First-principles data

Compound & Space group & System & Functional & Density of states within about 0.4 eV of the Fermi level [states/eV per atom] & Highest zone-centre vibration of the computed cell [cm⁻¹] \\
\hline
YGa$_{2}$ & #194 & in the unit cell of CaGa$_{2}$ & r2SCAN & 0.414 & 214.5 \\